Within HSE, CuAg3Si2S2Se4 (space group P1) is found to have a mixing energy relative to Cu2SiSSe2 and Ag2SiSSe2 in the Cmc21 structure of 6.768 meV/atom.